{"compound": "Ru(0001)-(2×2) with 0.25 ML of O in hcp sites", "system": "surface Ru atom (bonded to 9 Ru, and to N of the adsorbate; 1.1 Å below the adsorbate-free surface's top heavy atom) beside reacted SiH3(NEt2) (split into C4H11NSi (on O and Ru) and 2 × H (on Ru)), surface coverage 0.99 nm⁻²", "method": "r2SCAN+rVV10", "remark": "other products may be lower", "shortest bond length Ru-Ru [Å]": 2.59, "longest bond length Ru-Ru [Å]": 2.80, "bond length Ru-N (to the adsorbate) [Å]": 2.24}